Simulation summary

A-lanthanum oxide, Br on the O site (Br_O), substitutional site 1a, first coordination shell 6 × La and 6 × O, average site-to-neighbour distance 2.94 Å; HSE06; nearest-neighbour distance d_NN of Br (neighbour: La), charge +1: 2.95 Å; Br displacement from the ideal lattice site, charge state +1: 0.00 Å; nearest-neighbour distance d_NN of Br (neighbour: La), charge 0: 2.94 Å; Br displacement from the ideal lattice site, charge state 0: 0.00 Å